Task: estimate the HSE06+BSE result for Ba2LaTaO6 [R-3] (-1.5% biaxial strain parallel to (11-20)) (remark: doubtful).
Answer: refractive index at 589 nm with excitons 2.192

Q: What does vdW-DF-C09 give for Sc2InB2N5 [R3m] (at 1.5 GPa)?
A: The density of states within about 0.2 eV of the Fermi level is 0.402 states/eV per atom.

Q: What does DFT (r2SCAN) give for Ti2N2S [Cmc21] (uniaxial strain ∥ [001]: -2%)?
A: The longest distance from Ti to its first shell of neighbours is 1.908 Å and the mean transverse strain is 0.491 %.

Q: What does SevenNet-l3i5 (machine-learned potential) give for SrLa2TaO6 [R-3]?
A: The formation energy is -3.04 eV/atom.